First-principles data

LDA predicts that a (11-20)-oriented CdMgS2 surface (space group R3m) (d_slab = 6.1 Å) has an electron affinity χ of 3.93 eV.

rev-vdW-DF2 predicts that an ultrathin sheet of MoSeTe (space group P63mc) (thickness of 3 layers) (remark: doubtful) has an electron affinity χ of 5.51 eV.

PBEsol gives a (010)-oriented GaAuO3 surface (space group Cc) (d_slab = 12.5 Å) an electron affinity χ of 4.97 eV.

PBE+D3 gives a sheet of Ga2TeSe (remark: doubtful) an electron affinity χ of 4.21 eV.

HSE06@PBE predicts that a (010)-oriented GeSi2 surface (space group Imm2) (H-passivated thin film, t = 11.7 Å) has an electron affinity χ of 3.30 eV.

HSE06@PBE predicts that the (11-20) surface of InAlN2 (space group P3m1) (6.6 Å film) has an electron affinity χ of 4.03 eV.

As measured, SrTiO3 (Pm-3m) has an electron affinity of 3.9 eV. PBE predicts that a (100)-oriented tetragonal strontium titanate surface (space group I4/mcm) (d_slab = 8.3 Å) has an electron affinity χ of 3.70 eV.

HSE06@PBE gives the (010) surface of InAl2PAs2 (space group Cm) (8.1 Å film) an electron affinity χ of 3.81 eV.